First-principles data

r2SCAN gives the point defect Ga_Co in Mn₇Co (Fm3̄m) (substitution level 1/4) (remark: doubtful: it includes the strain energy of another functional's geometry) a substitution energy of -8.66 eV.